1. 4% biaxially tensile-strained free-standing ML 2H-WSe$_{2}$ containing one P_Se defect: r²SCAN+rVV10 (remark: a lower bound, as the guest's own compounds aren't counted; not checked against measurements) formation energy of the neutral defect under W-rich conditions, with P from black P 0.62 eV, formation energy of the neutral defect under Se-rich conditions, with P from black P 1.36 eV